Computed values

When an O atom (bonded to 2 In and 2 Zn at 2.03 to 2.29 Å) in low-density amorphous InGaZnO4 (5.24 g/cm³) (defect-free quenched configuration #5) is calculated with HSE06 on r²SCAN geometries (remark: such values missed their lab check; a learned potential made the glass), the ¹⁷O quadrupolar coupling constant C_Q is -1.95 MHz.